* MgCN2 (space group R-3m, #166), under biaxial strain of +2% in the (0001) plane: r2SCAN strain energy per atom 4.782 meV per atom, direction-averaged in-plane stress σip (positive for tension) 3.398 GPa
* La2GaSi2Ge (space group P-6m2, #187): HSE06 calculated band gap 0.0 eV